Simulation summary

Crystal & Symmetry & Case & Theory & Remark & Lowest-lying phonon scattering resonance frequency, phase-shift derived, sharp or broad [THz] \\
\hline
4H-SiC & P63mc & magnesium interstitial (Mg_i), 4H polytype, charge state +2 & r²SCAN + T-matrix & not checked against measurements; the defect's scattering is probably a little low; a charged defect's resonance can depend on the cell's size & 8.3 \\
diamond cubic Si & Fd-3m & Ru on Si's site, neutral & r²SCAN + T-matrix & not checked against measurements & 2.9 \\
monoclinic Ga2O3 & - & aluminum incorporated on the gallium sublattice (Al_Ga), neutral defect on the tetrahedral Ga site & PBEsol (partly with r²SCAN force constants) + T-matrix & not checked against measurements & 5.1 \\
Ge & - & gold at a substitutional site (Au_Ge), q = -1 & r²SCAN + T-matrix & not checked against measurements; rough, as its electronic state depends on the k-points; sensitive to a small gap between the defect's levels & 1.3 \\
zinc-blende Ge0.5Si0.5 & F-43m & tungsten incorporated on the germanium sublattice (W_Ge), modeled as ordered, charge state q = -2 & r²SCAN + T-matrix & not checked against measurements; the real, disordered material conducts heat much less well & 2.4 \\
wurtzite AlN & P63mc & Ta on Al's site, neutral, 2 unpaired electrons & PBEsol (partly with r²SCAN force constants) + T-matrix & not checked against measurements; leaves out scattering by the defect's spin or reorientation & 3.0 \\
GaAs & - & sodium interstitial (Na_i), q = +1 & HSE06 (partly with r²SCAN force constants) + T-matrix & not checked against measurements; the defect's scattering is probably a little low; a charged defect's resonance can depend on the cell's size & 3.7 \\
cubic BN & - & yttrium incorporated on the boron sublattice (Y_B), charge-neutral & HSE06 (partly with r²SCAN force constants) + T-matrix & not checked against measurements; from a small supercell, whose images affect the defect strongly & 4.4 \\
InP & - & iron incorporated on the indium sublattice (Fe_In), neutral defect with 5 unpaired electrons & r²SCAN + T-matrix & not checked against measurements; leaves out scattering by the defect's spin or reorientation & 2.4 \\
monoclinic HfO2 & - & yttrium incorporated on the hafnium sublattice (Y_Hf), q = -1 & r²SCAN + T-matrix & not checked against measurements; the defect's scattering is probably a little low; a charged defect's resonance can depend on the cell's size; the host's anharmonic force constants fit less well than usual & 8.0 \\
C & Fd-3m & Cu on C's site, charge -1, 2 unpaired electrons & r²SCAN + T-matrix & not checked against measurements; leaves out scattering by the defect's spin or reorientation; rough, as its spin state depends on the k-points & 6.3 \\
MgO & - & boron incorporated on the oxygen sublattice (B_O), neutral defect with 3 unpaired electrons & HSE06 (partly with r²SCAN force constants) + T-matrix & not checked against measurements; leaves out scattering by the defect's spin or reorientation & 9.9 \\
monoclinic ZrO2 & P21/c & B on Zr's site, charge -1, B relaxed off the site, like an interstitial beside a vacancy & r²SCAN + T-matrix & not checked against measurements; the defect's scattering is probably a little low; a charged defect's resonance can depend on the cell's size; the host's anharmonic force constants fit less well than usual & 5.9 \\